Calculated properties

At the DFT-HSE06 level, a sodium interstitial defect (Na_i) in alpha-GeSe (Pnma) (remark: this charge state isn't settled) shows a nearest-neighbour Na–Se distance, charge state +1 of 2.61 Å and a nearest-neighbour Na–Se distance, charge state -1 of 2.65 Å.